Computed values

At the r2SCAN+rVV10 level, C7H6CuMo2N4O7 in P-1 shows an E_form of -0.66 eV/atom.